Computed values

* monoclinic ZrO2 (P21/c), Si on Zr's site next to Ti on Zr's site, charge +1, spin 1/2, about C1 symmetry, nucleus: O with 1 Si at 1.67 Å and 2 Zr at 2.46 to 2.64 Å, 2.14 Å from the atom with the most spin: r²SCAN on HSE06 geometries (remark: a lower, rearranged state exists) ¹⁷O quadrupole coupling constant 6.43 MHz, atomic spin population (Voronoi partitioning) 0.401 electrons